Hf1 S2 Se4 Zr2 [P-3m1, #164], start: r²SCAN / G0W0@r2SCAN / smallest direct quasiparticle gap from G0W0 on top of r2SCAN 2.03 eV / Eg,dir − Eg (G0W0 on r2SCAN) 0.63 eV